{"formula": "H-covered Si(110) surface, apart from the reacting sites", "case": "reaction Si3H8(g) → SiH(SiH3)2* + H* (dissociative adsorption) at two bonded surface atoms (bare Si and bare Si), 1.25 nm² simulation cell", "xc": "transition-state theory on HSE06-D3(BJ)//r2SCAN+rVV10 with a ωB97M-V cluster correction", "remark": "r2SCAN+rVV10 missed its lab check on barriers", "log10 of the rate of crossing the barrier in s⁻¹ (from the gas at 1 Torr, per free site, 400 °C)": 1.8, "log10 of the rate of crossing the barrier in s⁻¹ (from the gas at 1 Torr, per free site, 600 °C)": 1.5, "log10 of the rate of crossing the barrier in s⁻¹ (from the gas at 1 Torr, per free site, 800 °C)": 1.4, "log10 of the rate of crossing the barrier in s⁻¹ (from the gas at 1 Torr, per free site, 1000 °C)": 1.4, "log10 of the rate constant of crossing the barrier in s⁻¹ (from the adsorbed state, 400 °C)": 9.1, "log10 of the rate constant of crossing the barrier in s⁻¹ (from the adsorbed state, 600 °C)": 9.9}
{"formula": "2-atom tungsten cluster supported on bare β-Si3N4(0001)", "case": "most stable cluster geometry obtained, surface reaction not included", "xc": "r2SCAN+rVV10", "remark": "this method missed its lab check; rests on an intact structure that is metastable against reacting with the surface; the surface is metastable, as it has a lower form; the flat form isn't level", "binding energy per atom against isolated adatoms (positive if bound) [eV]": 0.00, "energy to detach one atom as an isolated adatom [eV]": 0.01, "energy per atom relative to the bulk metal [eV]": 1.65, "binding energy per atom against free atoms (positive if bound) [eV]": 6.70}
{"formula": "InGaZnO4 with an amorphous structure", "case": "defect-free, melt-quenched sample 4", "xc": "LAK ΔSCF on r2SCAN geometries", "remark": "such values missed their lab check; a learned potential made the glass", "change in the mean binding-energy difference O 1s less In 3d (relative to crystalline In2O3) [eV]": 0.26, "change in the mean binding-energy difference O 1s less Ga 2p (relative to crystalline β-Ga2O3) [eV]": -0.24, "change in the mean binding-energy difference O 1s less Zn 2p (relative to crystalline ZnO) [eV]": -0.44}
{"formula": "4H-SiC", "sg": "P63mc", "case": "complex of Cl replacing C and H in an interstitial position (Cl(C)–H(i)), 4H polytype, charge -1, spin 1/2, on the hexagonal site of C, about C1 symmetry, nucleus: C with 4 Si at 1.84 to 1.89 Å, 1.84 Å from the atom with the most spin", "xc": "r2SCAN on HSE06 geometries", "remark": "in a test radical the isotropic part was over 25% off the all-electron value", "isotropic ¹³C hyperfine coupling a [MHz]": 25.6, "axial ¹³C hyperfine coupling b (A∥ = a + 2b) [MHz]": 2.84}
{"formula": "c-BN", "case": "vanadium replacing B, most stable configuration of each charge state", "xc": "r²SCAN", "remark": "not checked against measurements", "isotropic principal value of the elastic dipole (positive if it expands the crystal) (charge 0) [eV]": 26.9}
{"formula": "Pd + Ta system (two neutral atoms in free space)", "case": "pair energy minus the sum of the isolated-atom energies, lowest state found", "xc": "scalar-relativistic MP2", "remark": "not checked against measurements", "interaction energy (0.9 Å apart) [eV]": 380.3, "interaction energy (1 Å apart) [eV]": 227.5}
{"formula": "SiHN(C(CH3)(NCH3))(CH3)* → SiN(C(CH3)(NCH3))(CH3)* + H* on the Ru(0001) surface", "xc": "optB88-vdW//rev-vdW-DF2", "remark": "the same calculation in rev-vdW-DF2 missed its lab check", "activation barrier from the adsorbed reactant [eV]": 0.27}
{"formula": "bilayer of α-In2Se3 (fourfold side up) on α-In2Se3 (fourfold side down) in AbBcA AcBbA stacking", "case": "+1% in-plane biaxial strain, sites labeled bottom to top, uppercase for anions and lowercase for cations", "xc": "r2SCAN+rVV10", "remark": "not checked against measurements", "energy relative to AbBcA BaCcB stacking [meV per unit cell]": 105.58, "interlayer spacing between the facing atomic planes [Å]": 3.899}
{"formula": "Ir_4 cluster on α-cristobalite SiO2(101) (4.9 NH2/nm²)", "case": "most stable cluster geometry obtained, surface reaction not included", "xc": "HSE06+D3(BJ)//r2SCAN+rVV10", "remark": "the same calculation in r2SCAN+rVV10 missed its lab check; may include a change of the surface itself; rests on an intact structure that is metastable against reacting with the surface; the surface is metastable, as it has a lower form", "binding energy per atom against isolated adatoms (positive if bound) [eV]": 0.83, "binding energy per atom against free atoms (positive if bound) [eV]": 3.71, "energy to split into adsorbed clusters of 2 and 2 atoms [eV]": 2.65}
{"formula": "the aqueous equilibrium [MoOCl(OH)3(H2O)]⁻ + Cl⁻ + H⁺ ⇌ [MoOCl2(OH)2(H2O)]⁻ + H2O", "xc": "ωB97M-V/C-PCM//B3LYP-D4 with no outer waters and a literature proton hydration energy", "remark": "not checked against measurements, and ωB97M-V/SMD's mean absolute error on binding constants is 8.1 log units", "log10 of the equilibrium constant at 25 °C": 5.0}
{"formula": "an isolated pair of neutral O and Pd atoms", "case": "lowest electronic state found", "xc": "scalar-relativistic r2SCAN", "highest occupied orbital energy (1.1 Å apart) [eV]": -4.94, "highest occupied orbital energy (1.2 Å apart) [eV]": -5.10, "highest occupied orbital energy (1.3 Å apart) [eV]": -5.26, "highest occupied orbital energy (1.4 Å apart) [eV]": -5.36, "highest occupied orbital energy (1.5 Å apart) [eV]": -5.41, "highest occupied orbital energy (1.6 Å apart) [eV]": -5.44}
{"formula": "the reaction AlH(CH3)2F* + RuF4* → Al(CH3)2F* + RuHF4* on Al-terminated RuAl(100)", "xc": "r2SCAN+rVV10//rev-vdW-DF2", "remark": "the same calculation in rev-vdW-DF2 missed its lab check; the barrier may be too low, as DFT didn't follow the whole path; a much lower path may exist", "activation barrier from the separately adsorbed reactants [eV]": 1.61}